Simulation summary

We ran AM05 on Cs2RuCl5Br in I4mm (+0.75% uniaxial strain along [100]) and found that its net magnetic moment is 0.22 μB/atom.
We ran r2SCAN on ZrSn2O6 in P-31m (remark: doubtful) and found that its hole mass (harmonic mean over directions) is 1.367 m_e.
We ran r2SCAN on silver gallium ditelluride in I-42d and found that its shear modulus (Hill average) is 18.12 GPa, its Young's modulus (Hill average) is 48.12 GPa, its elastic constant C11 is 63.15 GPa, its elastic constant C12 is 38.01 GPa and its elastic constant C13 is 39.46 GPa.
We ran r2SCAN+SOC on Zr2In2C in R-3m and found that its density of states within about 0.2 eV of the Fermi level is 0.396 states/eV per atom.
When FeCo4Mn in P6/mmm is calculated with rVV10, the density of states within about 0.2 eV of the Fermi level is 1.336 states/eV per atom, the spin polarisation near the Fermi level is -43.62 %, the largest spin moment on one atom is 2.736 μB, the magnetocrystalline anisotropy (positive for an easy axis) is -0.019 meV/atom, the magnetocrystalline anisotropy per volume (positive for an easy axis) is -0.265 MJ/m³ and the orbital moment of the most magnetic element is 0.023 μB.
We ran SevenNet-0 (machine-learned potential) on GeSi3C3 in R3m (remark: without LO-TO splitting) and found that its highest zone-center phonon frequency is 1039 cm-1.
We ran r2SCAN+rVV10 on C4H16Cl6N2Pt in Immm (remark: doubtful) and found that its mean electron effective mass is 1.61 m_e.
We ran SevenNet-0 (machine-learned potential) on CaLaFe4Si4 in P4/mmm and found that its lowest optical phonon at the zone centre (negative if imaginary) is 85.81 cm⁻¹.
When YbNi2Ge2 in I4/mmm is calculated with r2SCAN (remark: doubtful: two programs disagree under PBEsol), the density of states within about 0.2 eV of the Fermi level is 0.595 states/eV per atom.
When MoMnAs in P-43m (-0.75% uniaxial strain parallel to [110]) is calculated with r2SCAN+SOC, the density of states within about 0.4 eV of the Fermi level is 0.397 states/eV per atom.
When RuCu11 in C2/m is calculated with r2SCAN, the mean distance from the Ru site to its 12 nearest neighbours is 2.564 Å.
We ran PBEsol on CdPb4S3Se2 in I4/mmm (remark: doubtful) and found that its hole mass (harmonic mean over directions) is 0.257 m_e.